DFT results

## Mg1 Ni2 P1 (space group Cmcm, No. 63)
r2SCAN results
wavelength (dip in reflectance): 410 nm
reflectance (dip in reflectance): 36 %

## Pt2 Y3 (space group R3̄, No. 148)
r2SCAN results
wavelength (dip in reflectance): 400 nm
reflectance (dip in reflectance): 33 %

## Ga4 Ti3 (space group I4/mmm, No. 139)
r2SCAN results
wavelength (dip in reflectance): 740 nm
reflectance (dip in reflectance): 46 %

## Au4 Ca3 Sn4 (space group Immm, No. 71)
r2SCAN results
wavelength (dip in reflectance): 400 nm
reflectance (dip in reflectance): 54 %

## BaAgSb2 (space group P4/nmm)
r²SCAN+rVV10 results
wavelength (dip in reflectance): 540 nm
reflectance (dip in reflectance): 23 %

## Ba1 P2 Pd4 (space group P4₂/mnm, No. 136)
r2SCAN results
wavelength (dip in reflectance): 460 nm
reflectance (dip in reflectance): 40 %

## Ba2PtSi3 (space group Fmmm)
r2SCAN results
wavelength (dip in reflectance): 550 nm
reflectance (dip in reflectance): 28 %

## Co9 Mn1 V2 (space group P4/mmm, No. 123)
r2SCAN results
wavelength (dip in reflectance): 520 nm
reflectance (dip in reflectance): 59 %

## Ni3 Si5 Zn1 (space group C2/c, No. 15)
r2SCAN results
wavelength (dip in reflectance): 640 nm
reflectance (dip in reflectance): 32 %

## NiAs-type MoN (space group P6₃/mmc, No. 194)
r2SCAN results
wavelength (dip in reflectance): 540 nm
reflectance (dip in reflectance): 50 %

## Bi2 La1 Pd1 (space group P4/nmm, No. 129)
r²SCAN+rVV10 results
wavelength (dip in reflectance): 650 nm
reflectance (dip in reflectance): 45 %

## Mg1 Ni1 Sn1 (space group P4/nmm, No. 129)
r2SCAN results
wavelength (dip in reflectance): 530 nm
reflectance (dip in reflectance): 30 %

## As4 Au3 Ba2 Mg1 (space group P4̄m2, No. 115)
r2SCAN results
wavelength (dip in reflectance): 600 nm
reflectance (dip in reflectance): 37 %

## Cu2BSe3 (space group Cmc21)
r2SCAN results
wavelength (dip in reflectance): 670 nm
reflectance (dip in reflectance): 6 %

## Ni1 Se5 Ta1 (space group Cmcm, No. 63)
r²SCAN+rVV10 results
wavelength (dip in reflectance): 410 nm
reflectance (dip in reflectance): 32 %

## Rh1 Ru2 Zr3 (space group P4/mmm, No. 123)
r2SCAN results
wavelength (dip in reflectance): 530 nm
reflectance (dip in reflectance): 44 %